amorphous Al2O3 surface with an OH density of 7.2 nm⁻², reaction [C2H5S]* + Mo(CO)6 → [C2H5S]Mo(CO)5* + CO at a full inhibitor layer of ethanethiol (bound by EtSH + OH* → C2H5S* + H2O; 4.5 per nm²), less one molecule per cell,, lateral cell area: 1.11 nm² | r2SCAN+rVV10 (remark: one patch of a glass that a learned potential made; the slab has a lower form) | reacting Mo-S distance at the transition state: 3.16 Å | reacting Mo-C distance at the transition state: 2.87 Å
an SnS-type monolayer of GeS, at +4% biaxial strain, relaxed from a polar start | HSE06 on r2SCAN+rVV10 geometries (remark: not checked against measurements) | in-plane 2D polarization: 521 pC/m | effective charge of a metal atom over its polar displacement: 3.6 e
amorphous indium gallium zinc oxide with an atomic ratio of In:Ga:Zn = 4:2:3, In atom (neighbours O at 2.02, 2.15, 2.15, 2.23 and 2.37 Å; nearest metal Zn at 2.96 Å; 2.27 Å from the defect) at an O vacancy holding one H (charge 0; as H on metal; the missing O was bonded to 1 In, 1 Ga and 2 Zn; nearest metals In at 1.7 Å, In at 2.2 Å, In at 2.3 Å, Zn at 2.9 Å and Ga at 3.4 Å) | HSE06 on r2SCAN geometries (remark: not checked against measurements; a learned potential made the glass; this method's Ga and In couplings were 30 to 70% too small in two measured radicals; the isotropic part lacks core polarization; this form is never the stable one in HSE06) | isotropic ¹¹⁵In hyperfine coupling: 587 MHz | principal ¹¹⁵In hyperfine value (smallest in size): 549 MHz | principal ¹¹⁵In hyperfine value (middle in size): 550 MHz | principal ¹¹⁵In hyperfine value (largest in size): 664 MHz
an O vacancy in amorphous In-Zn oxide (In:Zn = 1:2), Fermi level at the conduction band minimum, against ½O2 | DFT-r2SCAN (remark: a learned potential made the glass; not checked against measurements) | standard deviation over sites of the formation energy (charge +2): 0.62 eV